DFT results

At the rVV10 level, a two-dimensional crystal of Bi3InSb2Te9 (Cm) (1 monolayer) shows a calculated direct gap Eg,dir of 0.742 eV.